First-principles data

[DFT (r2SCAN)] TiNiZnIn (F-43m, cubic) (remark: metallic, and in good metals electrons carry most of the heat): Pugh's ratio B/G = 3.21, longitudinal wave velocity = 4.89 km s⁻¹, shear-wave speed c_s = 2.30 km s⁻¹, average sound velocity = 2.58 km s⁻¹, Debye temperature θ_D = 312 K, minimum phonon thermal conductivity = 0.87 W/mK
[DFT (r2SCAN)] CoCuSb (P4/nmm, tetragonal): partial DOS of Co 3d states at E_F per eV and Co atom = 0.54, partial DOS of Cu 3d states at E_F per eV and Cu atom = 0.098, partial DOS of Sb 5s states at E_F per eV and Sb atom = 0.022, partial DOS of Sb 5p states at E_F per eV and Sb atom = 0.28
[r²SCAN+rVV10] BSeS (P-1): Pugh's ratio B/G = 1.47, longitudinal wave velocity = 3.16 km s⁻¹, shear-wave speed c_s = 1.89 km s⁻¹, average sound velocity = 2.09 km s⁻¹, Debye temperature θ_D = 220 K, minimum phonon thermal conductivity = 0.48 W/mK
[r²SCAN+U+rVV10] NiGa2Cl8 (C2/c): rate of change of the band gap with pressure = -35.7 meV/GPa, calculated hydrostatic deformation potential of the gap (dE_g/dlnV) = 0.44 eV, calculated dE_g^dir/d ln V = 0.22 eV, normalized volume derivative of the magnetic moment, (V/M)(dM/dV) = 0.00, bulk modulus of elasticity = 12.3 GPa
[DFT (r2SCAN)] Ta2RhAu (Pmmm): cell volume per atom = 16 Å^3/atom
[r²SCAN shifted to the HSE06 gap+SOC] CaMg2BiAs (P3m1, trigonal): long-wavelength refractive index = 3.12, high-frequency dielectric constant = 9.75, index of refraction n for 589 nm light = 3.99, double refraction at long wavelengths = 0.111, Δn(589 nm) = 0.037, direct optical absorption onset E_onset at 1 μm⁻¹ = 1.28 eV
[r²SCAN+rVV10] C12H18Cl4N2OZn (P-1, triclinic): electron effective mass at 7° from the b axis = 5.4 m₀, m_e* at 18° from the (100) plane normal = 11 m₀, electron effective mass along a direction 4° from the reciprocal axis c* = 44 m₀
[DFT (r2SCAN)] MnRh2Pt8 (C2/m): maximum spin moment within an atomic sphere = 4.04 μB
[DFT (r2SCAN)] K2TlBiF6 (R3, rhombohedral): mean Bader charge on potassium atoms = 0.90 e, mean Bader charge on thallium atoms = 0.87 e, mean Bader charge on bismuth atoms = 2.19 e, mean Bader charge on fluorine atoms = -0.81 e
[DFT (r2SCAN)] LaPdPtIn (P-3m1, trigonal): electron occupation of the 5d subshell per lanthanum atom = 2.1, centre of gravity of the occupied La 5d states with respect to the Fermi energy = -2.68 eV, electron occupation of the 4f subshell per lanthanum atom = 0.2, centre of gravity of the occupied La 4f states with respect to the Fermi energy = -2.40 eV, electron occupation of the 4d subshell per palladium atom = 9.3, centre of gravity of the occupied Pd 4d states with respect to the Fermi energy = -3.05 eV
[DFT (r2SCAN)] SrMnCoAs2 (I-4m2, tetragonal): main component V_zz of the EFG tensor at As = -7.09 ×10²¹ V/m², η_Q(As) = 0.34, magnitude of the As quadrupole coupling constant = 53.3 MHz, frequency of the uppermost As NQR line = 27.1 MHz
[DFT (r2SCAN)] NbPt6Cu (P4/mmm, tetragonal): ε″ (interband, 3 eV) = 19, ε″ (interband, 5 eV) = 7.0
[r²SCAN+rVV10] AsTe (P-1, triclinic): electron occupation of the 4s subshell per arsenic atom = 1.8, centre of gravity of the occupied As 4s states with respect to the Fermi energy = -11.11 eV, electron occupation of the 4p subshell per arsenic atom = 3.1, centre of gravity of the occupied As 4p states with respect to the Fermi energy = -4.10 eV, electron occupation of the 5s subshell per tellurium atom = 1.9, centre of gravity of the occupied Te 5s states with respect to the Fermi energy = -11.28 eV
[DFT (r2SCAN)] LaNi2Al (Pmma, orthorhombic): ε″ (interband, 3 eV) = 13, ε″ (interband, 5 eV) = 6.7
[DFT (r2SCAN)] Li7Sn2 (Cmmm) (remark: metallic, and in good metals electrons carry most of the heat): Pugh's ratio B/G = 1.10, longitudinal wave velocity = 4.63 km s⁻¹, shear-wave speed c_s = 2.97 km s⁻¹, average sound velocity = 3.26 km s⁻¹, Debye temperature θ_D = 373 K, minimum phonon thermal conductivity = 0.87 W/mK
[DFT (r2SCAN)] Ti12PdZn3 (P4/mmm): calculated band gap = 0.0 eV
[DFT (r2SCAN)] Sc4CoBi (C2/c, monoclinic): mean Bader basin volume V_Bader of Sc = 15.6 Å^3, mean Bader basin volume V_Bader of Co = 28.7 Å^3, mean Bader basin volume V_Bader of Bi = 44.2 Å^3
[r²SCAN+rVV10] K3TaPo4 (I-43m, cubic): electron density-of-states effective mass = 1.5 m₀, effective density of states in the conduction band at 300 K = 4.5e+19 per cm³, energy distance from the lowest conduction band to the next = 0.00 eV, hole effective mass m_p* = 0.68 m₀, valence band DOS mass = 1.4 m₀, effective density of states in the valence band at 300 K = 4.2e+19 per cm³
[r²SCAN+U] KMnAlO4 (P2/m): E(VB) − E(VB−1) in the spin channel of the valence-band maximum = 0.01 eV
[r²SCAN+rVV10] K2AgCdCl5 (Cmc21): electron density-of-states effective mass = 0.43 m₀, effective density of states in the conduction band at 300 K = 7.1e+18 per cm³, energy distance from the lowest conduction band to the next = 0.62 eV, hole effective mass m_p* = 3.8 m₀, valence band DOS mass = 5.0 m₀, effective density of states in the valence band at 300 K = 2.8e+20 per cm³
[r²SCAN+SOC] Cs2Rb2CdSb2 (R-3m, rhombohedral): r2SCAN-calculated gap including spin-orbit effects = 1.03 eV
[hybrid DFT (HSE06)] La4SiTeSe2 (P2/m, monoclinic): calculated band-gap energy (incl. SOC) = 0.00 eV
[DFT (r2SCAN)] Ba2IrPt3Ge4 (P-4m2, tetragonal), 193Ir Mössbauer effect: δ_IS (Ir, rel. to Ir metal) = -0.34 mm/s
[DFT (r2SCAN)] LuPtAl (Pnma): ΔH_f = -1.3 eV atom⁻¹
[DFT (r2SCAN)] V5Co8 (R-3m, rhombohedral): spontaneous magnetization = 0.74 T, spin polarization ratio at the Fermi level = -17 %
[DFT (r2SCAN)] Zr4ZnO2 (Cmcm, orthorhombic): C44 = 82.2 GPa, C55 = 95.2 GPa, C66 = 105 GPa
[DFT (r2SCAN)] Ba2Pt6GaP (R-3m, rhombohedral): partial DOS of Ba 5d states at E_F per eV and Ba atom = 0.17, partial DOS of Pt 5d states at E_F per eV and Pt atom = 0.42, partial DOS of Ga 4s states at E_F per eV and Ga atom = 0.004, partial DOS of Ga 4p states at E_F per eV and Ga atom = 0.14, partial DOS of P 3p states at E_F per eV and P atom = 0.32
[r²SCAN+U+rVV10] Rb2MnCl6 (Fm-3m, cubic): molecular-field ordering temperature = 7.0 K, Curie–Weiss θ = -21 K, width of the magnon spectrum = 2.4 meV, maximum spin-wave velocity = 1.8 km s⁻¹; vs measured: Curie-Weiss temperature = -26 K (K2PtCl6 type)
[DFT (r2SCAN)] CaFe2O4-type BaLa2O4: electron occupation of the 5p subshell per barium atom = 5.9, occupied Ba 5p band center relative to the valence band maximum = -10.96 eV, electron occupation of the 5d subshell per lanthanum atom = 1.2, occupied La 5d band center relative to the valence band maximum = -1.65 eV, electron occupation of the 4f subshell per lanthanum atom = 0.2, occupied La 4f band center relative to the valence band maximum = -0.80 eV
[DFT (r2SCAN)] Rb2Pd3US6 (Fmmm, orthorhombic): electron density-of-states effective mass = 2.2 m₀, effective density of states in the conduction band at 300 K = 8e+19 per cm³, gap to the next-higher conduction band in the same spin channel = 0.12 eV, exchange splitting between the conduction band minima of the two spin channels = 0.38 eV, hole effective mass m_p* = 3.1 m₀, valence band DOS mass = 1.6 m₀
[DFT (r2SCAN)] LaRhP (I41md, tetragonal): ε″ (interband, 0.5 eV) = 25, ε″ (interband, 0.75 eV) = 13, ε″ (interband, 1 eV) = 21, ε″ (interband, 1.25 eV) = 26, ε″ (interband, 1.5 eV) = 19, ε″ (interband, 2 eV) = 20
[DFT (r2SCAN)] CsOH·2H2O (Pca21, orthorhombic): calculated band gap = 5.4 eV